RPBE+D3 gives TlGaSeTe (R3m) a computed smallest direct gap of 0.218 eV.
PBEsol predicts that Fe3Co2Ni (P-3m1, no. 164) (biaxial ε∥ = +0.75%, (0001) plane) has a net magnetic moment of 2.0 μB per atom.
PBEsol gives Cs2ZnSeSO6 (R-3m, no. 166) (biaxial ε∥ = +1%, (0001) plane) a mean electron effective mass of 0.55 electron masses.
r2SCAN gives MgGeO3 (Cm, no. 8) (+1% [100] uniaxial strain, lateral dimensions fixed) (remark: doubtful) a hole mass (harmonic mean over directions) of 4.098 m_e.
r2SCAN predicts that ordered SrHf0.5Ti0.5O3 (I4/m, no. 87) (remark: doubtful: it includes the strain energy of another functional's geometry) has a formation energy of -3.5 eV per atom.
LDA gives GaB3N3P (Pmm2, no. 25) (under 8 GPa) a computed smallest direct gap of 1.495 eV.
r2SCAN gives PbSiGe2 (Ima2, no. 46) (ordered, space group Ima2) a density of states within about 0.4 eV of the Fermi level of 0.111 states/eV per atom.
HSEsol gives Zr3Si3N8 (Pm) (on the lattice of Ge3Si3N8) a computed band gap of 3.0 eV.